{"compound": "pristine p(2×2)-reconstructed Ge(100) with buckled dimers", "system": "surface Ge atom (bonded to 3 Ge, and to Si of the adsorbate; 0.4 Å below the adsorbate-free surface's top heavy atom) beside intact adsorbed Si2Cl6, areal coverage of 0.78 per square nanometer", "method": "r2SCAN ΔSCF on r2SCAN+rVV10 geometries", "remark": "its lab check passed, but had no case like this; a 3p hole stands in for the 3d one; at best metastable, as a reacted form is lower", "core-level Ge 3d5/2 binding energy (from the vacuum level of the adsorbate-free surface, calibrated to one measured line) [eV]": 33.82, "core-level Ge 3d5/2 binding-energy shift (relative to the substrate's own line) [eV]": 0.02, "initial-state part of the Ge 3d5/2 shift (relative to the substrate's own line) [eV]": -0.02, "final-state (screening) part of the Ge 3d5/2 shift (relative to the substrate's own line) [eV]": 0.04}